Computed values

Mg2 S4 Sn1 (space group Pnma) was studied in r²SCANh, where its calculated minimum direct energy gap equals 3.35 eV, its bandgap calculated with spin–orbit coupling (SOC) equals 3.33 eV, its ρ equals 3.22 g/cm³ and its energy relative to competing phases equals 5 meV per atom. When it is measured, the band gap is 2.05 eV (orthorhombic, approximate) and the density is 3.237 g/cm³ (orthorhombic, single crystal, calculated from X-ray cell).
Tl2Ag2TeS (space group P21/m) was studied in HSE06, where its calculated minimum direct energy gap equals 1.31 eV.
strontium ferrate(IV) (space group R-3m) was studied in r²SCAN+U, where its calculated minimum direct energy gap equals 0.67 eV.
Within r²SCAN, Cu1 F9 Li7 (space group Cm) is found to have a calculated minimum direct energy gap of 0.66 eV.
Bi1 La1 O6 Ra2 (space group C2/m) was studied in HSE06, where its calculated minimum direct energy gap equals 3.70 eV.
HgPt2I6 (space group P-1) was studied in HSE06, where its calculated minimum direct energy gap equals 2.11 eV.
O7 S1 Te1 Th1 (space group P2_1/c) was studied in HSE06, where its calculated minimum direct energy gap equals 5.89 eV and its bandgap calculated with spin–orbit coupling (SOC) equals 5.76 eV.
Within PBE, Cd2 Hg5 I10 Se2 (space group Amm2) is found to have a calculated minimum direct energy gap of 1.45 eV.